Within DFT-r2SCAN, Na2Sb2(C2O4)F6 (C2/c) is found to have a number of 5s electrons per antimony atom in filled states of 1.7, an occupied Sb 5s band center relative to the valence band maximum of -5.79 eV, a number of 5p electrons per antimony atom in filled states of 1.2, an occupied Sb 5p band center relative to the valence band maximum of -4.29 eV, a number of 2p electrons per carbon atom in filled states of 1.9 and an occupied C 2p band center relative to the valence band maximum of -6.60 eV.

Within r2SCAN+rVV10, K2Sc2ZrS6 (C2/m) is found to have a number of 3p electrons per potassium atom in filled states of 6.0, an occupied K 3p band center relative to the valence band maximum of -13.15 eV, a number of 3d electrons per scandium atom in filled states of 1.6, a number of 4d electrons per zirconium atom in filled states of 2.5, a number of 3p electrons per sulfur atom in filled states of 4.9 and an occupied S 3p band center relative to the valence band maximum of -2.00 eV.

Within DFT-r2SCAN, YZr2 (Cmcm) is found to have a number of 4d electrons per yttrium atom in filled states of 2.1, a centre of gravity of the occupied Y 4d states with respect to the Fermi energy of -1.27 eV, a number of 4d electrons per zirconium atom in filled states of 3.1 and a centre of gravity of the occupied Zr 4d states with respect to the Fermi energy of -1.19 eV.

Within DFT-r2SCAN, CaLa2ThN4 (I4/mmm) is found to have a number of 5d electrons per lanthanum atom in filled states of 1.5, an occupied La 5d band center relative to the valence band maximum of -1.90 eV, a number of 4f electrons per lanthanum atom in filled states of 0.2, an occupied La 4f band center relative to the valence band maximum of -1.39 eV, a number of 6d electrons per thorium atom in filled states of 1.9 and an occupied Th 6d band center relative to the valence band maximum of -1.96 eV.